Calculated properties

Crystal & Symmetry & Case & Functional & Energy relative to the unstrained cell [meV/atom] & Mean in-plane stress, positive in tension [GPa] \\
\hline
ZrGeO$_{4}$ & Cmmm & -2.25% equibiaxial strain in (010) & LDA & 24.91 & -16.99 \\